{"compound": "Si2H6 adsorbed on amorphous Si3N4 with 4.3 NH2 and 4.3 NH per nm²", "system": "coverage 0.86 per nm², intact", "method": "r2SCAN+rVV10", "remark": "one small patch, and a learned potential made the glass; the surface is metastable, as it has a lower form", "distortion energy of the surface on adsorption [eV]": 0.02, "adsorbate deformation energy [eV]": 0.04, "interaction energy of the deformed adsorbate and surface [eV]": -0.55, "nonlocal correlation contribution to the adsorption energy (dispersion) [eV]": -0.30}
{"compound": "NF3 on Si(111) whose top Si atoms each carry one H", "system": "molecularly adsorbed at 0.87 per nm²", "method": "r2SCAN+rVV10", "remark": "at best metastable, as a reacted form is lower in r2SCAN+rVV10", "distortion energy of the surface on adsorption [eV]": 0.01, "adsorbate deformation energy [eV]": 0.00, "interaction energy of the deformed adsorbate and surface [eV]": -0.15, "nonlocal correlation contribution to the adsorption energy (dispersion) [eV]": -0.12, "adsorption ΔZPE [eV]": 0.01, "maximum harmonic frequency of the adsorbate [cm⁻¹]": 1038}
{"compound": "ClF3 on H-terminated 4H-SiC(0001), all top-layer Si dangling bonds capped by H", "system": "molecularly adsorbed at 1.02 per nm²", "method": "r2SCAN+rVV10", "remark": "at best metastable, as a reacted form is lower in r2SCAN+rVV10", "distortion energy of the surface on adsorption [eV]": 0.01, "adsorbate deformation energy [eV]": 0.01, "interaction energy of the deformed adsorbate and surface [eV]": -0.27, "nonlocal correlation contribution to the adsorption energy (dispersion) [eV]": -0.15, "adsorption ΔZPE [eV]": 0.01, "maximum harmonic frequency of the adsorbate [cm⁻¹]": 693}
{"compound": "NO adsorbed on single-layer MoS2 without a substrate", "system": "molecularly adsorbed at 0.72 per nm²", "method": "r2SCAN+rVV10", "distortion energy of the surface on adsorption [eV]": 0.00, "adsorbate deformation energy [eV]": 0.00, "interaction energy of the deformed adsorbate and surface [eV]": -0.13, "nonlocal correlation contribution to the adsorption energy (dispersion) [eV]": -0.09, "adsorption ΔZPE [eV]": 0.02, "maximum harmonic frequency of the adsorbate [cm⁻¹]": 1917}
{"compound": "SiCl2 on trimethylsilylated α-cristobalite SiO2(101) (2.4 OSiMe3 and 2.4 OH per nm²)", "system": "molecularly adsorbed at 0.61 per nm²", "method": "r2SCAN+rVV10", "remark": "distant slab atoms move, so it may depend on the cell's size; one of several forms of this termination; at best metastable, as a reacted form is lower in r2SCAN+rVV10", "distortion energy of the surface on adsorption [eV]": 0.38, "adsorbate deformation energy [eV]": 0.06, "interaction energy of the deformed adsorbate and surface [eV]": -1.20, "nonlocal correlation contribution to the adsorption energy (dispersion) [eV]": -0.37, "adsorption ΔZPE [eV]": 0.03, "maximum harmonic frequency of the adsorbate [cm⁻¹]": 460}
{"compound": "OH adsorbed on the clean m-HfO2(-111) surface", "system": "molecularly adsorbed at 0.76 per nm²", "method": "r2SCAN+rVV10", "distortion energy of the surface on adsorption [eV]": 2.54, "adsorbate deformation energy [eV]": 0.00, "interaction energy of the deformed adsorbate and surface [eV]": -4.56, "nonlocal correlation contribution to the adsorption energy (dispersion) [eV]": -0.16, "adsorption ΔZPE [eV]": 0.16, "maximum harmonic frequency of the adsorbate [cm⁻¹]": 3775}
{"compound": "Cl2 on hydroxylated anatase TiO2(001) with 4.7 terminal OH per nm²", "system": "molecularly adsorbed at 0.78 per nm²", "method": "r2SCAN+rVV10", "remark": "the real surface's reconstruction is left out", "distortion energy of the surface on adsorption [eV]": 0.05, "adsorbate deformation energy [eV]": 0.02, "interaction energy of the deformed adsorbate and surface [eV]": -0.42, "nonlocal correlation contribution to the adsorption energy (dispersion) [eV]": -0.15, "adsorption ΔZPE [eV]": 0.02, "maximum harmonic frequency of the adsorbate [cm⁻¹]": 476}
{"compound": "BH3 adsorbed at the bare (110) facet of NiAl", "system": "molecularly adsorbed at 1.08 per nm²", "method": "r2SCAN+rVV10", "distortion energy of the surface on adsorption [eV]": 0.14, "adsorbate deformation energy [eV]": 1.59, "interaction energy of the deformed adsorbate and surface [eV]": -3.59, "nonlocal correlation contribution to the adsorption energy (dispersion) [eV]": -0.16, "adsorption ΔZPE [eV]": 0.07, "maximum harmonic frequency of the adsorbate [cm⁻¹]": 2552}
{"compound": "SiMe(NMe2)3 adsorbed on bare Cu(111)", "system": "coverage 1.14 per nm², intact", "method": "r2SCAN+rVV10", "distortion energy of the surface on adsorption [eV]": 0.20, "adsorbate deformation energy [eV]": 0.74, "interaction energy of the deformed adsorbate and surface [eV]": -1.91, "nonlocal correlation contribution to the adsorption energy (dispersion) [eV]": -0.88}
{"compound": "HfCp2Me2 adsorbed on bare W(110)", "system": "molecularly adsorbed at 0.88 per nm²", "method": "r2SCAN+rVV10", "remark": "partly dissociated, with a bond stretched by over 18%; at best metastable, as a reacted form is lower in r2SCAN+rVV10", "distortion energy of the surface on adsorption [eV]": 0.41, "adsorbate deformation energy [eV]": 9.54, "interaction energy of the deformed adsorbate and surface [eV]": -12.68, "nonlocal correlation contribution to the adsorption energy (dispersion) [eV]": -1.38}
{"compound": "Mo(CO)6 adsorbed at the bare (110) facet of RuAl", "system": "molecularly adsorbed at 1.00 per nm²", "method": "r2SCAN+rVV10", "remark": "at best metastable, as a reacted form is lower in r2SCAN+rVV10", "distortion energy of the surface on adsorption [eV]": 0.44, "adsorbate deformation energy [eV]": 3.98, "interaction energy of the deformed adsorbate and surface [eV]": -8.23, "nonlocal correlation contribution to the adsorption energy (dispersion) [eV]": -0.92}
{"compound": "O3 on θ-TaN(0001) with a full NH layer in place of the next N layer", "system": "molecularly adsorbed at 1.12 per nm²", "method": "r2SCAN+rVV10", "remark": "an idealized termination; at best metastable, as a reacted form is lower in r2SCAN+rVV10", "distortion energy of the surface on adsorption [eV]": 0.16, "adsorbate deformation energy [eV]": 0.24, "interaction energy of the deformed adsorbate and surface [eV]": -1.71, "nonlocal correlation contribution to the adsorption energy (dispersion) [eV]": -0.16, "adsorption ΔZPE [eV]": 0.02, "maximum harmonic frequency of the adsorbate [cm⁻¹]": 1020}
{"compound": "MoO2Cl2/H/Si0.5Ge0.5(100)-(2×1) with 1 ML H, i.e. one H per surface dimer atom", "system": "molecularly adsorbed at 0.82 per nm²", "method": "r2SCAN+rVV10", "remark": "one random arrangement of the alloy; at best metastable, as a reacted form is lower in r2SCAN+rVV10", "distortion energy of the surface on adsorption [eV]": 0.02, "adsorbate deformation energy [eV]": 0.03, "interaction energy of the deformed adsorbate and surface [eV]": -0.52, "nonlocal correlation contribution to the adsorption energy (dispersion) [eV]": -0.33, "adsorption ΔZPE [eV]": 0.01, "maximum harmonic frequency of the adsorbate [cm⁻¹]": 1019}
{"compound": "MeSH adsorbed on fluorinated α-Al2O3(0001), with 15.3 bridging F per nm²", "system": "molecularly adsorbed at 0.73 per nm²", "method": "r2SCAN+rVV10", "distortion energy of the surface on adsorption [eV]": 0.01, "adsorbate deformation energy [eV]": 0.00, "interaction energy of the deformed adsorbate and surface [eV]": -0.24, "nonlocal correlation contribution to the adsorption energy (dispersion) [eV]": -0.15, "adsorption ΔZPE [eV]": 0.02, "maximum harmonic frequency of the adsorbate [cm⁻¹]": 3141}
{"compound": "atomic O adsorbed on hydroxylated MgO(111), with 13.1 bridging OH per nm²", "system": "coverage 1.09 per nm²", "method": "r2SCAN+rVV10", "remark": "at best metastable, as a reacted form is lower in r2SCAN+rVV10", "distortion energy of the surface on adsorption [eV]": 0.69, "interaction energy of the deformed adsorbate and surface [eV]": -1.59, "nonlocal correlation contribution to the adsorption energy (dispersion) [eV]": -0.08, "adsorption ΔZPE [eV]": 0.07, "maximum harmonic frequency of the adsorbate [cm⁻¹]": 807}
{"compound": "HNMe2 adsorbed on bare hexagonal La2O3(0001)", "system": "molecularly adsorbed at 0.83 per nm²", "method": "r2SCAN+rVV10", "distortion energy of the surface on adsorption [eV]": 0.05, "adsorbate deformation energy [eV]": 0.01, "interaction energy of the deformed adsorbate and surface [eV]": -0.95, "nonlocal correlation contribution to the adsorption energy (dispersion) [eV]": -0.25}